Simulation summary

Calculations on the (110) MgCN2 surface [#122] (12.6 Å film) with MS1 (remark: doubtful: the cells may differ in a second way, such as a distortion that only some of them made, so their differences needn't come from the stated change) yield a calculated energy band gap of 4.56 eV. Calculations on the (100) surface of YbRu2Si2 [I4/mmm] (6.2 Å film) with HSE yield a calculated energy band gap of 0.00 eV. With GW (G₀W₀@HSE06), we obtain for Al2In2NAs3 [#115] a calculated energy band gap of 0.58 eV. Calculations on the (100) In4PtMg surface [#140] (10.3 Å film) with vdW-DF2 yield a calculated energy band gap of 0.00 eV.